At the Stillinger-Weber (force field) level, Cd2SSe in Cm, #8 (Cm order with 56% unlike pairs) shows an energy relative to the Cm ordering with 44% unlike pairs of -1.251 meV atom⁻¹. At the PBEsol+D3 level, GaAl2N3 in Cm, #8 (Cm order with 39% unlike pairs) (remark: doubtful: it includes the strain energy of another functional's geometry) shows an energy relative to the Cm ordering with 44% unlike pairs of -1.005 meV atom⁻¹. At the PBEsol level, Ga3PAs2 in Cm (Cm order with 50% unlike pairs) shows an energy relative to the Cm ordering with 44% unlike pairs of -1.755 meV atom⁻¹. According to PET-OMat-S (machine-learned potential), Ga2AlAs3 in Cm, #8 has an energy relative to the Cm ordering with 44% unlike pairs of -0.209 meV atom⁻¹. At the PBEsol level, GaAlP2 in Cm, #8 (Cm order with 50% unlike pairs) shows an energy relative to the Cm ordering with 44% unlike pairs of 0.333 meV atom⁻¹. At the rev-vdW-DF2 level, In2AlSb3 in Cm, #8 (Cm order with 39% unlike pairs) shows an energy relative to the Cm ordering with 44% unlike pairs of -3.003 meV atom⁻¹. According to r2SCAN, MgZn2O3 in Cm (Cm order with 39% unlike pairs) (remark: doubtful: it includes the strain energy of another functional's geometry) has an energy relative to the Cm ordering with 44% unlike pairs of 0.547 meV atom⁻¹. According to r2SCAN, Al2AsSb in Cm, #8 (Cm order with 61% unlike pairs) (remark: doubtful: it includes the strain energy of another functional's geometry) has an energy relative to the Cm ordering with 44% unlike pairs of -10.31 meV atom⁻¹.